Computed values

| Compound | System | Functional | Quadrupole coupling eQVzz/h of ²⁷Al [MHz] | Net spin on the atom (in its Voronoi cell) [electrons] |
|---|---|---|---|---|
| α-aluminium oxide | zirconium-for-aluminum substitution (ZrAl), charge 0, spin 1/2, about C1 symmetry, nucleus: Al with 6 O at 1.83 to 1.98 Å, 3.64 Å from the atom with the most spin | r²SCAN on HSE06 geometries | -3.04 | 0.004 |